CdAl2Te4 in Pmn21, carriers: electrons | hybrid DFT (HSE06) | min[E$_{CB2}$(k) − E$_{CB1}$(k)] for k near the CBM (HSE06, up to 5 eV): 0.07 eV